1. alpha-quartz silicon dioxide, Si vacancy, charge -3, spin 1/2, about C1 symmetry, nucleus: O with 1 Si at 1.61 Å, with the most spin: r²SCAN on HSE06 geometries (remark: HSE06, which gave the structure, may spread the hole too far) quadrupole coupling eQVzz/h of ¹⁷O -10.2 MHz, net spin on the atom (in its Voronoi cell) 0.639 electrons
2. chlorine substituted for nickel at the coincidence-site-lattice (CSL) interface of NiAl(110) and Ru(0001), substitutional Ni site, distance to interface 0.7 Å, area per solute atom 0.93 nm², surface unit cell ratio 8:15, rotation angle 30°, Ru strain -0.2% and -2.2%: r²SCAN (remark: not checked against measurements; an idealized interface, with no sites tried inside the Ru) segregation energy from a substitutional site in bulk NiAl (negative if bound) -0.82 eV
3. amorphous Ga₂O₃, Ga atom (neighbours O at 1.88, 1.91, 1.93 and 2.09 Å; H at 1.69 Å; nearest metal Ga at 2.84 Å; 1.69 Å from the defect) at an O vacancy holding one H (charge 0; as H on metal; the missing O was bonded to 3 Ga; nearest metals Ga at 1.6 Å, Ga at 1.8 Å, Ga at 2.0 Å, Ga at 3.2 Å and Ga at 3.4 Å): r²SCAN (remark: a learned potential made the glass; this form is never the stable one in HSE06) net s spin on the atom (in its PAW sphere) 0.052 electrons, net p spin on the atom (in its PAW sphere) 0.050 electrons, net d spin on the atom (in its PAW sphere) 0.010 electrons
4. amorphous In-Ga-Zn-O (In:Ga:Zn = 4:2:3), O atom (bonded to 1 In, 1 Ga and 1 Zn; 3.17 Å from the defect) at interstitial H (charge -1; as a hydroxyl; nearest metals Ga at 2.3 Å, Zn at 2.5 Å, Zn at 2.5 Å, Zn at 2.5 Å and Ga at 2.6 Å): r²SCAN (remark: such values missed their lab check; a learned potential made the glass; it may ionize in a larger cell; metals trap two of the electrons, and in HSE06 such forms are almost never as stable as charge +1) quadrupole coupling C_Q of ¹⁷O 5.62 MHz, field-gradient asymmetry η 0.43
5. InP (F-43m) with S on 3.12% of the P sites (6.1×10²⁰ cm⁻³), periodic array of neutral dopants, at the undoped r2SCAN+rVV10 lattice, no spin-orbit coupling: TASK on r²SCAN geometries (remark: not checked against measurements; the Fermi level is uncertain; the sampled k-points may miss some valleys) Fermi level above the conduction band edge 0.790 eV
6. Σ13 (510)[001] symmetric tilt grain boundary in bcc Nb: r²SCAN + Landauer transport (remark: this method missed its lab check) specific resistance 0.443 fΩ m², mean electron reflection probability 46.1 %, Landauer conductance per area 1.041 ×10¹⁵ S/m²
7. diplatinum silicide (Pt₂Si) (I4/mmm), vacancy-mediated Si self-diffusion jump, hop length 4.08 Å, hop vector (-0.5, 0.5, -0.5) in units of the lattice vectors a, b, c: PBEsol (remark: not checked against measurements; the jump passes through an intermediate minimum) energy barrier 3.90 eV
8. NiAl(110), terrace coverage 4.3 Cl/nm², etch step *NiCl + *Cl → NiCl2(g) (the Ni is an adatom, and takes Cl from the terrace), 0.92 nm² slab cell: r²SCAN+rVV10 (remark: not checked against measurements) activation barrier (from the start of the path) 0.13 eV
9. gaseous RhS2, name: rhodium disulfide: r²SCAN-D4//ωB97X-D3(BJ) (remark: the doublet is spin-contaminated, so the true gap may differ much; a ground state's spin is unsure; a species has a lower, rearranged form) electronic energy of the doublet relative to the quartet 0.04 eV
10. Cl on O's site in amorphous In-Ga-Zn oxide (In:Ga:Zn = 5:1:6), at an O site originally bonded to Zn at 1.90 Å, Zn at 1.93 Å, In at 2.09 Å: DD-PBE0 (remark: a learned potential made the glass; not checked against measurements; one site in one model; the ion has left its site, so it's more like an interstitial near a neutral vacancy; includes a lasting rearrangement of the glass) transition level below conduction band (+1/-1) -0.85 eV
11. α-Si3N4 (P31c), interstitial Ta: HSE06 (remark: a lower state may be missing; spin-orbit coupling matters here, and is left out; less sure for a partly filled d or f shell; a charge may not be stable; an unsure finite-size correction; the carriers may be the host's own; the host's gap may be too narrow; this method missed its lab check) transition level above valence band (-3/-5) 6.03 eV, transition level below conduction band (-3/-5) 0.10 eV
12. the reaction Ir(EtCp)(cod)* → Ir(cyclo[CCH2CH2CHCHCH2CH2CH])(EtCp)* + H* on Ir(111) precovered with 1.2 (EtCp) per nm², 1.61 nm² cell, cod: 1,5-cyclooctadiene: optB88-vdW//rev-vdW-DF2 (remark: the same calculation in rev-vdW-DF2 missed its lab check on clean surfaces' barriers) activation barrier from the adsorbed reactant 0.79 eV